First-principles data

HSE06@PBE predicts that SnC (P6<sub>3</sub>mc, #186) (+1.6% [11-20] uniaxial strain) has a computed band-gap energy of 1.48 eV.
DFT (r2SCAN) gives BAlN<sub>2</sub> (Pca2<sub>1</sub>, #29) (+3% isotropic strain within the (001) plane) an electron band mass of 0.68 m0.
DFT-PBEsol predicts that LaAgW<sub>2</sub>O<sub>8</sub> (I-4, #82) (+1.5% [110] uniaxial strain) has a computed band-gap energy of 2.72 eV.
DFT-PBEsol predicts that CsKZnPb (Ama2, #40) has a formation enthalpy of -0.10 eV atom⁻¹.
DFT (LDA) gives SrAl<sub>2</sub>TiO<sub>6</sub> (R32, #155) (at the lattice parameters of SrAl<sub>2</sub>ZrO<sub>6</sub>) a hole conductivity effective mass (directional harmonic mean) of 1.072 m0.
DFT (LDA) predicts that Co<sub>5</sub>PbGe (P4/mmm, #123) has a mean density of states in a window of roughly ±0.2 eV centred on E<sub>F</sub> of 1.700 states/eV per atom, a spin polarisation near the Fermi level of -63.56 % and a max. atomic spin moment m<sub>s</sub> of 1.320 μB.
hybrid DFT (HSE06) predicts that VTe<sub>2</sub> (P6<sub>3</sub>mc, #186) has a magnetization M of 0.51 μB per atom.
hybrid DFT (HSE06) predicts that Pt<sub>8</sub>Ni (I4/mmm, #139) has a mean density of states in a window of roughly ±0.2 eV centred on E<sub>F</sub> of 0.604 states/eV per atom, a spin polarisation near the Fermi level of -8.36 % and a max. atomic spin moment m<sub>s</sub> of 1.458 μB.